1. Pb5Sb [R32]: SevenNet-l3i5 (machine-learned potential) formation energy 0.04 eV per atom
2. Zn8S5Se3 [P3m1]: PBE+D3(BJ) formation energy -0.77 eV per atom
3. La3Ni2 [No. 148]: SCAN (remark: doubtful: it includes the strain energy of another functional's geometry) formation energy -0.24 eV per atom
4. TaRe3S4Te4 [No. 160]: DFT (PBE) (remark: doubtful: it includes the strain energy of another functional's geometry) formation energy -0.46 eV per atom
5. LaYAu2Bi4 [No. 99]: DFT (PBEsol) formation energy -0.63 eV per atom
6. Na2SrTa2Te7 [I4/mmm]: SevenNet-l3i5 (machine-learned potential) formation energy -0.47 eV per atom
7. Tl2AgInCl6 [P-3m1]: DFT (PBE) formation energy -0.98 eV per atom
8. SnGe2Si3N8 [No. 6]: PET-OMat-S (machine-learned potential) formation energy -0.48 eV per atom
9. Mo3Ni5B2 [No. 127]: DFT (PBE) formation energy -0.06 eV per atom
10. TaCrN2 [No. 25]: DFT (PBE) formation energy -0.74 eV per atom
11. FeCo3S8 [R-3]: MACE-MPA-0 (machine-learned potential) formation energy -0.39 eV per atom
12. HfZr3O8 [No. 21]: DFT (PBE) formation energy -3.45 eV per atom
13. Ag2CdTiO4 [No. 164]: MACE-MPA-0 (machine-learned potential) formation energy -1.30 eV per atom
14. Fe3AlGe [No. 221]: DFT (PBEsol) formation energy 0.81 eV per atom
15. Cu2GeP2Cl2 [No. 42]: WC (remark: doubtful: it includes the strain energy of another functional's geometry) formation energy -0.11 eV per atom
16. TiMoRu2 [No. 123]: DFT (PBE) formation energy -0.28 eV per atom
17. Na4MnN2S [No. 123]: DFT-LDA (remark: doubtful: it includes the strain energy of another functional's geometry) formation energy -0.60 eV per atom
18. Si7Ge3Sn4 [No. 160]: PET-OMAD-S (machine-learned potential) formation energy 0.12 eV per atom
19. NbMoN2 [No. 164]: DFT (PBEsol) (remark: doubtful: it includes the strain energy of another functional's geometry) formation energy -0.92 eV per atom
20. LiNbO2S [No. 9]: DFT (PBEsol) formation energy -2.00 eV per atom
21. Ag2NiSn [No. 225]: AM05 formation energy 0.13 eV per atom
22. NbMoIr6 [No. 187]: r2SCAN+rVV10 (remark: doubtful: it includes the strain energy of another functional's geometry) formation energy -0.53 eV per atom
23. ScAlN2 [No. 33]: DFT (PBE) formation energy -1.50 eV per atom
24. SnSi2 [P6/mmm]: DFT (PBE) formation energy 0.44 eV per atom